DFT results

At the AM05 level, a substitutional Pt impurity at the Cu site in AgCu2PS4 [#31] (1 out of 8) shows a total magnetic moment per cell of 0.999 μ_B and a highest spin moment of any atom of 0.335 μ_B.
According to DFT-HSE06, a ScRuPtSn(100) slab [#119] (film thickness 10.7 Å) has a WF of 4.0 eV.
According to DFT-r2SCAN, Ti2GaN MAX phase has a density of states N(E) averaged over approximately EF ± 0.2 eV of 0.404 states/eV per atom.
According to DFT-r2SCAN, a substitutional Ca impurity at the Ba site (4-fold site) in Ba3YSb3 [#15] (1 out of 12) has a ΔE_sub of 0.4 eV.
At the PET-OMat-S (machine-learned potential) level, a neutral Au monovacancy (next to 1 Ag, 5 Au, 3 In and 1 Sb) in Au6AgIn2Sb [#8] (30-site supercell, all Δμ = 0 relative to the elemental phases) shows a defect formation energy of 0.5 eV.
According to DFT-r2SCAN, Mn4FeNi5 [#12] has a density of states N(E) averaged over approximately EF ± 0.2 eV of 0.742 states/eV per atom, a spin polarisation of the electronic states near the Fermi level of -59.27 % and a highest spin moment of any atom of 3.860 μ_B.
According to r²SCAN+D3(BJ), neutral interstitial N in 1T-platinum diselenide [#164] (supercell of 27 atoms) has a maximum atomic displacement in the host lattice of 0.530 angstrom.
At the LAK level, Hf3Fe2Ni [#123] shows a density of states N(E) averaged over approximately EF ± 0.4 eV of 0.630 states/eV per atom.
According to EAM (force field), TiCu8 [#139] has a lowest zone-centre optic mode frequency (negative when imaginary) of 102.3 cm⁻¹.
According to DFT-PBEsol, MnFe2PdNi2 [#99] has a lowest zone-centre optic mode frequency (negative when imaginary) of 95.29 cm⁻¹.
At the DFT-HSE06 level, a neutral Pd monovacancy in Ir2PdSi2 [#127] (40-site supercell, all Δμ = 0 relative to the elemental phases) (remark: doubtful: it includes the strain energy of another functional's geometry) shows a defect formation energy of 1.0 eV.
At the HISS level, a Ni8Al(001) slab [#139] (film thickness 7.0 Å) (remark: doubtful: the run may have ended in a false, metastable or unconverged electronic or spin state) shows a density of states N(E) averaged over approximately EF ± 0.2 eV of 0.215 states/eV per atom, a spin polarisation of the electronic states near the Fermi level of 25.12 % and a highest spin moment of any atom of 0.979 μ_B.
According to WC, In substituting for Co in CsCl-type CoSi [Pm-3m] (12.5% In) has a density of states N(E) averaged over approximately EF ± 0.4 eV of 0.768 states/eV per atom and a highest spin moment of any atom of 0.000 μ_B.
At the DFT-r2SCAN level, ordered Sn0.5Ge0.5 [#194] shows a density of states N(E) averaged over approximately EF ± 0.4 eV of 0.045 states/eV per atom.
According to DFT-PBEsol, the (100) surface of Y2Pd2Au [P4/mbm] (7.4 Å film) (remark: doubtful) has a density of states N(E) averaged over approximately EF ± 0.2 eV of 0.520 states/eV per atom.
At the DFT-r2SCAN level, a substitutional Bi impurity at the Sn site in Au4Sn3 [#220] (1 out of 12) shows a ΔE_sub of 0.2 eV.
At the MACE-MPA-0 (machine-learned potential) level, a neutral Nb vacancy in Ba2NbN3 [C2/c] (24-atom cell, from the pure elements) shows a defect formation energy of 11.0 eV.
According to DFT-PBEsol, Mo6CoIr [#200] has a magnetization M of 0.2 μ_B/atom.
At the DFT-HSE06 level, a substitutional N impurity at the O site (site 4 of 8) in ordered Hf0.75Ti0.25O2 [#6] (1 out of 32) shows a ΔE_sub of 5.1 eV.
According to r²SCAN+D3(BJ), an isolated sheet of TaWS2Se2 [#8] (2L) has a density of states N(E) averaged over approximately EF ± 0.2 eV of 0.430 states/eV per atom.
At the PBEsol+SOC level, AgCoF4 [#65] (remark: not the ground state) shows a calculated Eg of 0.0 eV.
According to N12, a substitutional Mn impurity at the Fe site (site 2 of 2) in CaFe2BiO6 [#146] (25% Mn doping) has a density of states N(E) averaged over approximately EF ± 0.4 eV of 0.447 states/eV per atom, a spin polarisation of the electronic states near the Fermi level of -36.95 %, a total magnetic moment per cell of 13.82 μ_B and a highest spin moment of any atom of 3.268 μ_B.
According to rev-vdW-DF2, a substitutional Sn impurity at the P site (site 1 of 4) in ordered GaP0.5As0.5 [#6] (1 out of 8) (remark: doubtful: it includes the strain energy of another functional's geometry) has a ΔE_sub of 1.7 eV.
At the DFT-HSE06 level, Ta substituting for Nb (site 1 of 2) in Nb2WMo4 [R3m] (1 in 8) shows a ΔE_sub of -0.1 eV.
According to PET-OMAD-S+D3(BJ) (machine-learned potential), Sb2SeTe2 [P-1] has a lowest zone-centre optic mode frequency (negative when imaginary) of 38.23 cm⁻¹.
According to DFT-HSE06, Sn4HfZr3S12 [Pm] (remark: doubtful: it includes the strain energy of another functional's geometry) has an energy of mixing ΔE_mix (reference states: SnZrS3 and SnHfS3, both in space group Pnma) of 0.155 meV/atom.
At the DFT (LDA) level, a SrAu2AgZn2(10-10) slab [#164] (film thickness 3.9 Å) (remark: doubtful) shows a density of states N(E) averaged over approximately EF ± 0.2 eV of 0.256 states/eV per atom.
According to DFT-r2SCAN, a neutral Y-on-In antisite (site 2 of 3) in Y6In5Ga [C2/m] (36-atom cell) has an avg. 1NN radial relaxation around the defect (+ outward, − inward) of -0.019 angstrom and a maximum atomic displacement in the host lattice of 0.296 angstrom.
At the DFT-HSE06 level, a substitutional C impurity at the S site (next to 2 Ag and 2 Ge) in Ag2GeS3 [#8] (1 out of 18) shows an a-axis length of 7.024 angstrom, a cell length b of 11.87 angstrom, a c of 6.308 angstrom, a ⟨dNN⟩ (dopant site, 4-fold coordination) of 2.071 angstrom and a change in cell volume per atom of -3.492 %.
At the rVV10 level, CrPd2O6 [#12] shows a calculated Eg of 0.0 eV.
At the DFT-PBEsol level, CrNi3 [P63/mmc] shows a density of states N(E) averaged over approximately EF ± 0.4 eV of 1.272 states/eV per atom and a highest spin moment of any atom of 1.608 μ_B.
According to HSEsol, the (001) surface of Rb2CdO2 [Pbcn] (9.4 Å film) has a calculated Eg of 2.4 eV.